{"formula": "P63/mmc MoS2(0001) on Aem2 Bi2TeO5(100)", "xc": "r2SCAN+rVV10", "work of separation per unit area [J/m2]": 0.339, "shortest interatomic distance across the interface [Å]": 3.19, "interface dipole [eV]": 0.0675}
{"formula": "Pm-3m LaPb3(111) on P63/mmc K3Sb(0001)", "xc": "r2SCAN+rVV10", "shortest interatomic distance across the interface [Å]": 3.25, "interface dipole [eV]": 2.00}